Computed values

| Compound | Symmetry | Case | Theory | Vacuum work function [eV] |
|---|---|---|---|---|
| Cu2NiRh | C2/m | (010) facet, 5.1 Å thin film | GGA-PBEsol | 4.66 |